First-principles data

Al3Ta(211) surface [I4/mmm, no. 139], outer planes as cut: Al/Al/Ta/Al at depths of 0.0/0.4/0.8/1.3 Å, axes: 3.8 × 3.8 × 8.6 Å | RPBE//rev-vdW-DF2 (remark: not checked against measurements) | work function Φ: 4.37 eV [measured: Al3Ta (phase not stated): work function 3 eV (1500 K, approximate)]
Pd2Si [P-62m], (10-11) surface, outer planes as cut: PdSi/Si/Pd/Pd at depths of 0.0/0.5/0.7/1.2 Å | RPBE//rev-vdW-DF2 (remark: not checked against measurements) | work function Φ: 4.57 eV [measured: Pd2Si (P-62m): work function 5.1 eV]
CuAl(111) surface [C2/m, no. 12], outer planes as cut: Al2/Cu/AlCu/Cu at depths of 0.0/0.8/1.1/1.4 Å, axes: 12.1 × 4.1 × 6.9 Å | r²SCAN+rVV10//rev-vdW-DF2 (remark: not checked against measurements) | work function Φ: 4.49 eV
VSi2(10-13) surface [P6222, no. 180], outer planes as cut: V2/Si/Si2/V at depths of 0.0/0.3/0.6/0.9 Å | r²SCAN+rVV10//rev-vdW-DF2 (remark: not checked against measurements) | work function Φ: 4.00 eV [measured: VSi2 (P6222): work function 3.2 eV (298 K)]
ZrSi2(131) surface [Cmcm, no. 63], outer planes as cut: Si/Zr/Si2/ZrSi at depths of 0.0/0.1/0.2/0.4 Å, axes: 3.7 × 14.8 × 3.7 Å | rev-vdW-DF2 (remark: not checked against measurements) | work function Φ: 4.45 eV [measured: ZrSi2 (Cmcm): work function 4.1 eV]
Ru(0001) with Zn on 1/4 of the lattice sites of the first layer | PBEsol (remark: the added element's arrangement is assumed) | work function Φ: 5.00 eV
TiSi2 [Fddd], (113) surface, outer planes as cut: Si/Si/Si/Ti at depths of 0.0/0.2/0.8/1.0 Å, axes: 4.8 × 8.3 × 8.5 Å | r²SCAN+rVV10//rev-vdW-DF2 (remark: not checked against measurements) | work function Φ: 4.80 eV [measured: TiSi2 (Fddd): work function 3.95 eV]
Ni2Al3 [P-3m1], (02-21) surface, outer planes as cut: Al2/Al/Ni/Ni at depths of 0.0/0.1/0.8/0.9 Å, axes: 4.0 × 4.0 × 4.9 Å | rev-vdW-DF2 (remark: not checked against measurements) | work function Φ: 4.48 eV
CoSi2(375) surface, fluorite structure, unreconstructed, vicinal to (111), terraces terminated by a complete Si-Co-Si trilayer, third most stable edge termination in PBEsol at mid-range chemical potentials, lowest-coordinated atom 4-fold Co, Si deficit of 1 per period relative to bulk plus terraces | r²SCAN+rVV10 on rescaled PBEsol geometries (remark: not checked against measurements) | work function Φ: 4.78 eV
NbAl3(211) surface [I4/mmm, no. 139], outer planes as cut: Al/Al/Al/Nb at depths of 0.0/0.4/0.8/1.3 Å, axes: 3.8 × 3.8 × 8.6 Å | rev-vdW-DF2 (remark: not checked against measurements) | work function Φ: 4.30 eV
Mo(750) surface [Im-3m, no. 229], unreconstructed (110) vicinal | PBEsol (remark: not checked against measurements) | work function Φ: 4.43 eV [measured: Mo (bcc, Im-3m): work function 4.4 eV (polycrystal)]
ZrAl3(101) surface [I4/mmm, no. 139], outer planes as cut: Zr/Al/Zr/Al at depths of 0.0/0.5/0.9/1.4 Å, axes: 4.0 × 4.0 × 17.3 Å | RPBE//rev-vdW-DF2 (remark: not checked against measurements) | work function Φ: 3.20 eV [measured: ZrAl3 (phase not stated): work function 3.31 eV (1400 K, approximate)]